{"compound": "monoclinic NbNO₂F₆", "space_group": "C2/m", "system": "under 1.5 GPa", "method": "HSE06+D3(BJ)", "calculated E_g (direct) [eV]": 6.057}
{"compound": "trigonal Ba₂NiAg₃Si₂", "space_group": "P3m1", "method": "r2SCAN", "mean atomic volume [Å³/atom]": 23.9}